DFT results

crystal	space group	system	theory	remark	formation energy [eV]
Hf4AuZnC2	P-6m2	neutral Hf vacancy (site 1 of 2), 32-atom cell, from the pure elements	HSE06 hybrid DFT	doubtful: it includes the strain energy of another functional's geometry	5.14
Cs2LuAgCl6	Fm-3m, #225	neutral Ag-on-Cs antisite defect, 40 atoms per supercell, pure elements as reference	PET-OMat-S (machine-learned potential)	-	3.96
Ga7AlAs2Sb6	Cm, #8	neutral O interstitial defect, 32 atoms per supercell, pure elements as reference	DFT (PBEsol)	-	-2.00
Sc3In2Al3N8	P2/m	neutral N interstitial, 32-atom cell, from the pure elements	HSE06 hybrid DFT	doubtful: it includes the strain energy of another functional's geometry	3.95
Hf3VS8	P2/m	neutral S vacancy (site 3 of 4), 24-atom cell, from the pure elements	rVV10	-	3.87
GeSi2C2Sn	P63mc, #186	neutral Sn-on-Ge antisite defect, 36 atoms per supercell, pure elements as reference	r²SCAN+SOC	doubtful: it includes the strain energy of another functional's geometry	1.65
Ga6AlPAs6	R3m, #160	neutral Al interstitial, 42 atoms per supercell, pure elements as reference	r²SCAN+D3(BJ)	-	3.88
Sr2IrNi	R3m, #160	neutral Sr interstitial, 28 atoms per supercell, pure elements as reference	r2SCAN meta-GGA	-	1.95